DFT results

K2TaSbO6 (Fm-3m); r²SCAN; binding energy of a hydrogen-like donor 17.06 meV; orbital radius of a hydrogen-like donor 21.9 Å; static permittivity that screens a point charge 19.2
AlHO (I4/mmm); r²SCAN; binding energy of a hydrogen-like donor 93.24 meV; orbital radius of a hydrogen-like donor 8.9 Å; static permittivity that screens a point charge 8.6
BaLuInO4 (Pnma); r²SCAN; binding energy of a hydrogen-like donor 33.77 meV; orbital radius of a hydrogen-like donor 13.3 Å; static permittivity that screens a point charge 15.8
SrZn2O3 (Immm); r²SCAN; binding energy of a hydrogen-like donor 12.99 meV; orbital radius of a hydrogen-like donor 27.0 Å; static permittivity that screens a point charge 20.5